Calculated properties

substitutional Ag on the Al site at the Σ3 (111)[1-10] symmetric tilt grain boundary of CsCl-type RhAl, one impurity atom per 0.61 nm²
functional: DFT-PBEsol
remark: not checked against measurements
E_seg at the most stable segregation site, relative to a substitutional site in bulk RhAl (negative if bound): -0.44 eV